First-principles data

tetragonal Mg2Zn3O5 (I-4m2, #119), under biaxial strain of -3% in the (001) plane; rigid-ion Morse (force field); energy relative to the unstrained cell: 5.747 meV/atom; mean in-plane stress, positive in tension: -2.779 GPa
tetragonal Ga2AlN3 (I-4m2, #119), +0.8% [110] uniaxial strain; DFT-PBEsol; energy relative to the unstrained cell: 0.371 meV/atom; uniaxial stress, positive in tension: 1.408 GPa
monoclinic RbKSb2S4 (C2, #5), under biaxial strain of +0.8% in the (001) plane; DFT-PBEsol; energy relative to the unstrained cell: 0.356 meV/atom; mean in-plane stress, positive in tension: 0.229 GPa
BaSrAl2Ga2O8 (P-3), +0.5% biaxial strain in the (0001) plane; PET-MAD-S 1.6 (machine-learned potential); energy relative to the unstrained cell: 0.516 meV/atom; mean in-plane stress, positive in tension: 1.175 GPa
chalcostibite CuSbS2, under biaxial strain of -1.6% in the (001) plane; PET-OMat-S+D3(BJ) (machine-learned potential); energy relative to the unstrained cell: 3.163 meV/atom; mean in-plane stress, positive in tension: -1.588 GPa
monoclinic InTaO4 (C2/m, #12), -0.75% [010] uniaxial strain; PET-MAD-S 1.6 (machine-learned potential); energy relative to the unstrained cell: 0.602 meV/atom; uniaxial stress, positive in tension: -1.786 GPa
orthorhombic SnS (Pnma, #62), under biaxial strain of -2% in the (100) plane; DFT (LDA); energy relative to the unstrained cell: 6.055 meV/atom; mean in-plane stress, positive in tension: -2.203 GPa
zinc-blende InP (F-43m), +3.6% shear strain between [110] and [001]; DFT-r2SCAN; energy relative to the unstrained cell: 4.779 meV/atom; shear stress: 1.650 GPa
tetragonal Sr2Ca2SbBiO (I4mm, #107), -1% [001] uniaxial strain; DFT-r2SCAN; energy relative to the unstrained cell: 0.675 meV/atom; uniaxial stress, positive in tension: -0.778 GPa
rocksalt NaCl, under biaxial strain of +2.4% in the (110) plane; rSCAN; energy relative to the unstrained cell: 2.147 meV/atom; mean in-plane stress, positive in tension: 0.960 GPa
rhombohedral RuCo2Ni2 (R-3m, #166), under biaxial strain of +0.8% in the (0001) plane; MACE-MPA-0 (machine-learned potential); energy relative to the unstrained cell: 2.293 meV/atom; mean in-plane stress, positive in tension: 3.812 GPa
tetragonal BeSe (P4/nmm, #129), +1% [100] uniaxial strain; r²SCAN+D3(BJ); energy relative to the unstrained cell: 0.724 meV/atom; uniaxial stress, positive in tension: 1.248 GPa
monoclinic Li5CuO4 (C2/m, #12), under biaxial strain of -1% in the (100) plane; DFT-PBEsol; energy relative to the unstrained cell: 0.936 meV/atom; mean in-plane stress, positive in tension: -1.624 GPa
Rb3KI4 (Cmmm), -1% biaxial strain in the (001) plane; r²SCAN+D3(BJ)-ATM; energy relative to the unstrained cell: 0.673 meV/atom; mean in-plane stress, positive in tension: -0.227 GPa
orthorhombic Sc3As2S (Immm, #71), ε_biax = -3% in the (100) plane, all other strains zero; MS0; energy relative to the unstrained cell: 29.92 meV/atom; mean in-plane stress, positive in tension: -7.840 GPa
monoclinic SrTa2S5O (Cm, #8), [001] axis strained by +2%, remaining dimensions unchanged; DFT-r2SCAN; energy relative to the unstrained cell: 1.548 meV/atom; uniaxial stress, positive in tension: 1.091 GPa
LiNbO3-type ZnSnO3 (R3c), +1.5% uniaxial strain along [0001]; PBEsol+D3(BJ); energy relative to the unstrained cell: 1.316 meV/atom; uniaxial stress, positive in tension: 2.747 GPa
rhombohedral LaAuGa2 (R-3m, #166), under biaxial strain of +1.5% in the (0001) plane; PET-MAD-S 1.6 (machine-learned potential); energy relative to the unstrained cell: 5.404 meV/atom; mean in-plane stress, positive in tension: 2.530 GPa
monoclinic Ca5B3O9F (Cm, #8), -1.5% [010] uniaxial strain; MACE-MPA-0 (machine-learned potential); energy relative to the unstrained cell: 1.056 meV/atom; uniaxial stress, positive in tension: -1.735 GPa
monoclinic Ba2LaNbO6 (C2/m, #12), +2% [100] uniaxial strain; AM05; energy relative to the unstrained cell: 2.990 meV/atom; uniaxial stress, positive in tension: 2.943 GPa
BaScGeF (P4/nmm), +2% biaxial strain in the (110) plane; DFT-r2SCAN; energy relative to the unstrained cell: 5.107 meV/atom; mean in-plane stress, positive in tension: 1.569 GPa
tetragonal AcZn2PN4 (I-42m, #121), under biaxial strain of +0.75% in the (100) plane; r²SCAN+rVV10; energy relative to the unstrained cell: 1.032 meV/atom; mean in-plane stress, positive in tension: 1.755 GPa
orthorhombic HfZr2Co3Zn3In3 (Imm2, #44), under biaxial strain of +1% in the (001) plane; HSEsol; energy relative to the unstrained cell: 1.114 meV/atom; mean in-plane stress, positive in tension: 1.137 GPa
monoclinic Li3H3I2ClBr3 (Cm, #8), under biaxial strain of +0.5% in the (001) plane; DFT-r2SCAN; energy relative to the unstrained cell: 0.112 meV/atom; mean in-plane stress, positive in tension: 0.139 GPa
In2GaTeSe2 (P3m1), -1.6% uniaxial strain along [11-20]; rVV10; energy relative to the unstrained cell: 1.306 meV/atom; uniaxial stress, positive in tension: -0.857 GPa
rhombohedral ZrSe2 (R-3m, #166), under biaxial strain of +0.75% in the (0001) plane; PET-OMat-S+D3(BJ) (machine-learned potential); energy relative to the unstrained cell: 1.011 meV/atom; mean in-plane stress, positive in tension: 0.874 GPa
Li2O (Fm-3m), +3% uniaxial strain along [001]; PET-OMAD-S (machine-learned potential); energy relative to the unstrained cell: 4.443 meV/atom; uniaxial stress, positive in tension: 5.887 GPa
monoclinic CsK2Rb2F5 (C2/m, #12), -3% [001] uniaxial strain; r²SCAN+D3(BJ)-ATM; energy relative to the unstrained cell: 1.519 meV/atom; uniaxial stress, positive in tension: -0.719 GPa
FeB-type TiSi, [100]–[010] shear strain: +1.12%; CHGNet 0.3.0 (machine-learned potential); energy relative to the unstrained cell: 0.297 meV/atom; shear stress: 0.652 GPa
La4Se3O4 (Amm2), -2.4% biaxial strain in the (010) plane, other dimensions held; DFT-PBEsol; energy relative to the unstrained cell: 14.42 meV/atom; mean in-plane stress, positive in tension: -4.985 GPa
B2 PdAl (Pm-3m), +2.4% biaxial strain in the (001) plane; PET-MAD-S 1.6 (machine-learned potential); energy relative to the unstrained cell: 5.698 meV/atom; mean in-plane stress, positive in tension: 2.741 GPa
cubic SrGeF6 (Fm-3m, #225), under biaxial strain of +2.4% in the (111) plane; rev-vdW-DF2; energy relative to the unstrained cell: 2.068 meV/atom; mean in-plane stress, positive in tension: 0.798 GPa